Calculated properties

When interstitial Si in diamond cubic Si in Fd-3m (charge -1, spin 1/2, about C2v symmetry, nucleus: Si with 5 Si at 2.35 to 2.46 Å, 2.46 Å from the atom with the most spin, mean of 2 alike) is calculated with r2SCAN on HSE06 geometries (remark: probably depends on the cell's size; sensitive to the k-mesh), the net spin within the atom's Voronoi cell is 0.016 electrons.